Within PBEsol, the (110) surface of Fe2Co3Pt5 (P4/mmm) (5.7 Å film) is found to have a mean density of states in a window of roughly ±0.2 eV centred on EF of 1.358 states/eV per atom, a spin polarization ratio near the Fermi energy of -58.61 % and a maximum local spin moment of 3.210 μ_B.

Within PBEsol, V_P (q = 0) (site 1 of 3) in Ga₆N₂P₃As (P3m1, trigonal) (supercell of 36 atoms) (remark: doubtful) is found to have a total spin moment ms of the cell of 0.242 μ_B and a maximum local spin moment of 0.036 μ_B.

Within r²SCAN+SOC, BaSr₃CaZn (I4/mmm, tetragonal) is found to have an enthalpy of formation of -0.05 eV per atom.

Within PBEsol, Ta_Ti in SnB₂TiO₆ (R3̄, rhombohedral) (1-in-4 replacement) is found to have a ΔE_sub of 1.61 eV.

Mn_Co (3-fold site) in Co₂AgAl₄ (R3m, rhombohedral) (1-in-8 replacement) was studied in PET-OMat-S (machine-learned potential), where its ΔE_sub equals -0.23 eV.

Within r²SCAN+rVV10, Zn_Ga in Ag₂GaGeTe₄ (I4̄, tetragonal) (1-in-4 replacement) is found to have a mean density of states in a window of roughly ±0.4 eV centred on EF of 0.305 states/eV per atom.

Pt_B in c-boron monoarsenide (1-in-27 replacement) was studied in SevenNet-l3i5 (machine-learned potential), where its ΔE_sub equals 1.10 eV.

Within r²SCAN, a film, in (110) orientation, of PdSn (thickness ~10 Å, Si replacing the outermost Sn atoms) is found to have a mean density of states in a window of roughly ±0.2 eV centred on EF of 0.337 states/eV per atom.

Al₂AsSb (Pm, monoclinic) was studied in r²SCAN, where its a-axis length equals 7.266 Å, its b-axis length equals 4.194 Å and its c-axis length equals 10.28 Å.

Within PBEsol, Pd₆Ag₅Bi (Cmmm, orthorhombic) is found to have a volume of 16.1 Å³/atom.

Within PBEsol+D3(BJ), a Mg₂Cd₃Te₅(100) slab (I4̄m2, tetragonal) (film thickness 9.2 Å) is found to have an E_vac − E_CBM of 3.55 eV.

Within HSE06, a film, in (010) orientation, of TiNiCu₂ (film thickness ~8 Å, plane indexed on the ordered lattice, Ag replacing the outermost Cu atoms) is found to have a mean density of states in a window of roughly ±0.2 eV centred on EF of 0.461 states/eV per atom.

a Hf₃Cu(110) slab (P4/mmm, tetragonal) (film thickness 4.4 Å) was studied in r²SCAN, where its nearest-neighbor distance averaged over all atoms equals 2.656 Å, its slab thickness d between the centres of the outermost atoms equals 2.098 Å and its minimum nearest-neighbour distance equals 2.572 Å.

Within PET-OMat-S (machine-learned potential), Ti₃In₂ (R3̄m, rhombohedral) is found to have an enthalpy of formation of -0.10 eV per atom.

a Cs₂PoCl₂Br₄(101) slab (I4/mmm, tetragonal) (film thickness 6.3 Å) was studied in HSE06, where its E_vac − E_CBM equals 3.16 eV.

O substituting for Br in rock-salt RbBr (Fm-3m) (1 in 16) was studied in SevenNet-0+D3(BJ) (machine-learned potential), where its ΔE_sub equals 2.71 eV.

Pd₃Sn₄ (R3̄m, rhombohedral) was studied in r²SCAN, where its enthalpy of formation equals -0.42 eV per atom.

Sr5Ca2 (C2/c) was studied in PBEsol, where its a-axis length equals 18.25 Å, its b-axis length equals 7.065 Å, its c-axis length equals 10.63 Å, its D_calc equals 2.514 g/cm^3, its nearest-neighbor distance averaged over all atoms equals 4.028 Å and its conventional unit cell angle β equals 92.85 °.

Tl substituting for In in InBiTe2 (R3m) (1 in 7) was studied in HSE06, where its ΔE_sub equals -0.32 eV.

Within HSE06, La₂Ru₃Ni (R3̄m, rhombohedral) is found to have a mean density of states in a window of roughly ±0.4 eV centred on EF of 0.456 states/eV per atom.

A neutral Nb vacancy (site 2 of 3) in Nb5Ge (Cmmm) (24-atom cell) was studied in vdW-DF3-opt1, where its mean density of states in a window of roughly ±0.4 eV centred on EF equals 0.950 states/eV per atom.

Within HSE06, ScPd₆PbGe (P6̄, hexagonal) is found to have a longitudinal sound velocity vl (polycrystalline) of 4.147 km/s, a transverse sound velocity vt of the polycrystalline aggregate of 1.911 km/s and a Debye temperature from elastic constants of 251.7 K.

V_Al (q = 0) (site 1 of 2) in GaAl₂BAs₄ (R3m, rhombohedral) (supercell of 32 atoms) was studied in PBEsol+D3, where its maximum local spin moment equals 0.226 μ_B.

V_Au (q = 0) in MgAuF₅ (P1̄, triclinic) (28-atom simulation cell, with respect to the elemental phases) was studied in r²SCAN (remark: doubtful: it includes the strain energy of another functional's geometry), where its E_f equals 6.58 eV.